Calculated properties

At the transition-state theory on rev-vdW-DF2//r2SCAN+rVV10 level, the reaction [C2H3O2]* + HfCl4 → Cl* + [C2H3O2]HfCl3* at a full inhibitor layer of acetic acid (bound by AcOH + OH* → C2H3O2* + H2O; 5.4 per nm²) on amorphous Al2O3 with 7.2 OH per nm² (1.11 nm² cell, gas at 10 Pa) (remark: not checked against measurements; one patch of a glass that a learned potential made; the product can fall back, so it assumes a further step that takes 1 s; the reference layer relaxed to a lower form; the slab has a lower form; with estimated vibrations) shows a common logarithm of the net per-site reaction rate in s⁻¹ at 150 °C, competition from other reactions ignored of -24.4, a common logarithm of the net per-site reaction rate in s⁻¹ at 250 °C, competition from other reactions ignored of -20.8 and a common logarithm of the net per-site reaction rate in s⁻¹ at 350 °C, competition from other reactions ignored of -19.8.